Q: What does GGA-PBEsol give for Ni3Sb (space group P63/mmc)?
A: The density of states N(E) averaged over approximately EF ± 0.2 eV is 0.756 states/eV per atom, the Hill shear modulus is 64.91 GPa, the aggregate Young's modulus Y (VRH) is 175.1 GPa, the elastic constant C11 is 287.3 GPa, the elastic constant C12 is 142.9 GPa and the elastic constant C13 is 143.5 GPa.

Q: What does DFT-LDA give for hexagonal TiZnSn (space group No. 194) (in the TiZnAl lattice)?
A: The density of states N(E) averaged over approximately EF ± 0.2 eV is 1.007 states/eV per atom.

Task: estimate the SG4 result for Ba2HfBiO6 (space group P-1).
Answer: density of states N(E) averaged over approximately EF ± 0.2 eV 0.242 states/eV per atom

Q: What does HSE give for B20 CrGe (space group P213) (at 9 GPa)?
A: The density of states N(E) averaged over approximately EF ± 0.2 eV is 0.271 states/eV per atom, the near-EF spin polarization is -99.80 % and the largest atomic spin magnetic moment is 2.160 μ_B.